## BiIr2O7 (Imma)
r2SCAN+rVV10 results
magnetic moment: 0.07 μ_B/atom

## hexagonal Ba3SiSe5 (#186)
r²SCAN results
magnetic moment: 0.00 μ_B/atom